Compound, Space group, Case, Method, Remark, Formation energy [eV]
SrHgO2, R-3m, "neutral mercury-site vacancy (VHg), 28 atoms per supercell, pure elements as reference", r2SCAN, doubtful: it includes the strain energy of another functional's geometry, 3.54
Ga2Al2BAs5, R3m, "neutral arsenic self-interstitial (As_i), 40 atoms per supercell, pure elements as reference", WC, doubtful: it includes the strain energy of another functional's geometry, 1.41
ordered ZrCuGe0.5Si0.5P, P-4m2, "neutral germanium on the silicon site (GeSi), 32 atoms per supercell, pure elements as reference", PBEsol, -, 0.14
Zn7S2Se5, Cm, "neutral selenium-site vacancy (VSe) (site 5 of 5), 42 atoms per supercell, pure elements as reference", PBEsol, -, 3.41
Nb3Ni, Pm-3n, "neutral niobium-site vacancy (VNb), Ni-rich limit, 32-atom supercell", r2SCAN, -, 2.34
AuAlS2, P2/c, "neutral aluminum-site vacancy (VAl), 32 atoms per supercell, pure elements as reference", r2SCAN, -, 5.66
Ba5Ga5Si, P-6m2, "neutral silicon self-interstitial (Si_i), 33 atoms per supercell, pure elements as reference", N12, doubtful: it includes the strain energy of another functional's geometry, 0.32
PbCdBr2I2, C2/m, "neutral copper in an interstitial position (Cu_i), 36 atoms per supercell, pure elements as reference", HSE06+D3(BJ), doubtful: it includes the strain energy of another functional's geometry, 2.32
Cu6TaVTe8, P-4m2, "neutral tantalum on the tellurium site (Ta_Te) (next to 3 Cu and 1 Ta), 32 atoms per supercell, pure elements as reference", vdW-DF-C09, doubtful: it includes the strain energy of another functional's geometry, 5.05
Zr2TaWC4, P2/m, "neutral tantalum on the tungsten site (TaW), 32 atoms per supercell, pure elements as reference", vdW-DF-C09, doubtful: it includes the strain energy of another functional's geometry, -1.53
TaVFe4, F-43m, "neutral tantalum on the vanadium site (Ta_V), 24 atoms per supercell, pure elements as reference", r2SCAN, -, -0.51
VIr6Rh, P4/mmm, "neutral Ir-on-V antisite, 32-atom cell, from the pure elements", r2SCAN, -, 2.17
ZrTi4NbN6, P3m1, "neutral Nb vacancy, 48-atom cell, from the pure elements", r2SCAN+D3(BJ)-ATM, -, 1.21
RuNiGaAl, Pmmm, "neutral ruthenium on the nickel site (RuNi), 32 atoms per supercell, pure elements as reference", HSE06, doubtful: it includes the strain energy of another functional's geometry, -0.25
La3VAlS7, P6_3, "neutral lanthanum-site vacancy (v_La), 24 atoms per supercell, pure elements as reference", PBEsol, not the ground state, 6.08
ordered CdSe0.875Te0.125, Pm, "neutral selenium-site vacancy (VSe) (site 2 of 5), 32 atoms per supercell, pure elements as reference", PBEsol, -, 2.80
CaMg8Al4, C2/m, "neutral calcium on the aluminum site (CaAl), 26 atoms per supercell, pure elements as reference", HSE06, doubtful: it includes the strain energy of another functional's geometry, 1.13
V2NiAu, P4/mmm, "neutral gold-site vacancy (v_Au), 32 atoms per supercell, pure elements as reference", r2SCAN, -, 2.63
ordered Ta0.5Nb0.5Mo3, P4/mmm, "neutral niobium on the molybdenum site (NbMo) (site 3 of 3), 32 atoms per supercell, pure elements as reference", HSE06, doubtful: it includes the strain energy of another functional's geometry, 0.00
Zn2In2S5, -, "neutral zinc-site vacancy (VZn) (site 1 of 2) in a sheet, 36 atoms per supercell, pure elements as reference", MACE-MPA-0+D3(BJ) (machine-learned potential), "doubtful: the cell, or its vacuum, may be too small for this result", 2.00
Sr2HgPBi, P2_1/m, "neutral bismuth-site vacancy (VBi), 30 atoms per supercell, pure elements as reference", MACE-MPA-0 (machine-learned potential), -, 1.36
Na2BaSiSe4, I-42m, "neutral selenium on the silicon site (SeSi), 32 atoms per supercell, pure elements as reference", PBEsol, -, 2.92
Sc3Rh4Ga, R-3m, "neutral gallium on the scandium site (GaSc) (14-fold site), 32 atoms per supercell, pure elements as reference", HSE06, doubtful: it includes the strain energy of another functional's geometry, 0.73
LiZrRhPb, F-43m, "neutral zirconium-site vacancy (VZr), 32 atoms per supercell, pure elements as reference", MACE-MPA-0 (machine-learned potential), -, 1.29
HfNi6Si4, P-6m2, "neutral nickel-site vacancy (VNi) (12-fold site), 33 atoms per supercell, pure elements as reference", r2SCAN+rVV10, doubtful: it includes the strain energy of another functional's geometry, 1.58
KCrS2, R3m, "neutral potassium self-interstitial (K_i), 28 atoms per supercell, pure elements as reference", HSE06, doubtful: it includes the strain energy of another functional's geometry, 3.02
Zr6AuAg, I4/mmm, "neutral Au vacancy, 32-atom cell, from the pure elements", r2SCAN, -, 2.48
CaPd4Ga2Al, R-3m, "neutral Ga vacancy, 32-atom cell, from the pure elements", SevenNet-0 (machine-learned potential), -, 1.73
MgPt2Al, I4/mmm, "neutral platinum-site vacancy (VPt), 32 atoms per supercell, pure elements as reference", optB88-vdW, doubtful: it includes the strain energy of another functional's geometry, 1.89
MnRh5Cu2, I4/mmm, "neutral Rh-on-Mn antisite, 32-atom cell, from the pure elements", r2SCAN, -, 0.76
PtTiNb2S8, P3m1, "neutral platinum on the sulfur site (PtS) (site 5 of 8), 36 atoms per supercell, pure elements as reference", BEEF-vdW, doubtful: it includes the strain energy of another functional's geometry, 2.00
Mg4Ag3Sn, R-3m, "neutral magnesium on the tin site (MgSn), 32 atoms per supercell, pure elements as reference", LDA, doubtful: it includes the strain energy of another functional's geometry, 0.20